Simulation summary

AuAgF (P3m1)
functional: r²SCAN
average interband ε₂ between 800 and 2500 nm: 0.20

AlNbAu2 (P4/mmm)
functional: r²SCAN
average interband ε₂ between 800 and 2500 nm: 22

PbSrTeO6 (P-31c)
functional: r²SCAN
volume per atom: 15.2 A^3/atom

Ba2Pd2Cu (Immm)
functional: r²SCAN
volume per atom: 25.5 A^3/atom